optB86b-vdW predicts that monolayer H-WTe2 on a polar monolayer of α-In2Se3 (2×2 on √3×√3 cells, rotated by 30°, the polar layer strained to fit, the polar layer's dipole away from H-WTe2, which lies on its sixfold side) (remark: not checked against measurements; rough, as the gap is nearly or fully closed; sensitive to the choice of valence shells) has an interlayer binding energy of 19.73 meV/Å² and an interlayer separation measured between the facing planes of atoms of 3.490 Å.
optB86b-vdW predicts that an antiparallel bilayer of GaSe-type AlS on HfS2 sliding from AbC AccA to AbC BaaB stacking (stacking listed bottom to top, anions in uppercase, layers strained to a common in-plane lattice constant) (remark: not checked against measurements; this method probably binds layers somewhat too strongly) has an interlayer binding energy (in AbC AccA stacking) of 20.91 meV/Å², a ΔE_slide out of AbC AccA stacking of 18.54 meV per unit cell, an area-normalised sliding barrier out of AbC AccA stacking of 1.665 meV/Å² and a sliding barrier out of AbC BaaB stacking of 6.71 meV per unit cell.
r2SCAN+rVV10 predicts that a 5-layer stack of H-MoTe2 in AbA CaC BcB CaC AbA stacking (stacking order: bottom → top, anions: uppercase) (remark: not checked against measurements) has an interlayer binding energy per interface of 21.64 meV/Å², an electrostatic potential difference (vacuum above minus vacuum below) of 0.0 mV and a 2D electric polarization along the upward surface normal of 0.000 pC/m.
rev-vdW-DF2 predicts that an antiparallel CdI2-type ZnCl2 bilayer sliding from AbC AcB to AbC BaC stacking (stacking order: bottom → top, anions: uppercase) (remark: not checked against measurements; this method probably binds layers somewhat too strongly) has an interlayer binding energy of 13.09 meV/Å², an interlayer slip barrier of 9.53 meV per unit cell and an E_barrier/A for interlayer sliding of 0.874 meV/Å².